Computed values

## PdNi7Si8 [Cm]
GFN1-xTB (tight binding) results
remark: doubtful: it relaxed to a cell whose proportions differ from the given one's by over 8%
atomic volume: 14.2 Å^3/atom